DFT results

PBEsol run on Hf4TeS (Amm2) finished: V/N = 20.7 Å³/atom
HSE06 run on ordered GaAs0.5Sb0.5 (Pmn21), (100)-oriented surface, 6.2 Å thin film finished: calculated smallest direct gap = 0.665 eV; vs experiment: bulk GaAs0.5Sb0.5 (alloy, F-43m): band gap 0.81 eV
DD-r²SCANH run on ordered Cd0.25Zn0.75S0.25Te0.75 (Pm), neutral sulfur vacancy (next to 2 Cd and 2 Zn), supercell of 32 atoms finished: calculated maximum gap around the Fermi energy = 1.788 eV, calculated energy separation between the highest filled and lowest empty states = 1.788 eV
SOGGA run on PuPt2Si2 (P4/nmm), (100)-oriented surface, 8.4 Å thin film (remark: not the ground state; doubtful: it includes the strain energy of another functional's geometry) finished: surface energy γ = 1.65 J m⁻²
r2SCAN run on CaC2N2S2 (C2/c) finished: bulk modulus = 33 GPa
r2SCAN run on Mg2AuAg (P4/mmm), neutral antisite magnesium on the gold sublattice, 32-atom supercell, elemental reference states finished: E_form = 1.12 eV
PBEsol run on SrCeN2 (R-3m), neutral strontium vacancy, 28-atom supercell, elemental reference states finished: E_form = 4.53 eV
r2SCAN run on VWGeSi3 (P4mm), (110)-oriented surface, 11.3 Å thin film finished: mean NN distance = 2.510 Å, z_max − z_min of the slab's atomic positions = 9.503 Å, shortest interatomic distance = 2.378 Å
PET-OMAD-S (machine-learned potential) run on ZnCdV2O7 (C2) finished: Hill shear modulus = 23.71 GPa, Hill Young's modulus EH = 65.89 GPa, maximum zone-centre phonon frequency ω_max of the modelled cell = 897.1 cm-1, Poisson's ratio νH in the Hill approximation = 0.389, longitudinal sound velocity vl (polycrystalline) = 5.347 km s⁻¹, polycrystalline transverse sound velocity = 2.276 km s⁻¹
r²SCAN+SOC run on BaAs2Te2Se6 (P-1) finished: CBM effective mass = 0.72 mₑ
optB86b-vdW run on Ra2CaPtO6 (Fm-3m), nitrogen-on-oxygen substitution, 1 of 24 replaced finished: density of states within about 0.4 eV of the Fermi energy = 0.645 states/eV per atom
HSE06 run on Ag3Cu (P4/nmm), (100)-oriented surface, 4.3 Å thin film finished: density of states within about 0.2 eV of the Fermi energy = 0.230 states/eV per atom
HSE03 run on TaIr (Pmma) finished: density of states within about 0.4 eV of the Fermi energy = 0.660 states/eV per atom
r2SCAN run on K2OsO2Cl4 (I4/mmm), Te substituting for Cl, 1 in 16 finished: substitution energy E_sub = 2.40 eV
vdW-DF-cx run on Ti3VTe8 (R-3m), two-dimensional (2D) nanosheet, 2L finished: total magnetic moment per atom = 0.11 μB/atom
r2SCAN run on Ti2NiB2 (P4/mbm), manganese-on-nickel substitution, 1 of 8 replaced finished: unit-cell parameter a = 5.568 Å, cell length c = 3.341 Å, average distance from the dopant site to its 4 nearest neighbors = 2.278 Å, volume change per atom = 0.137 %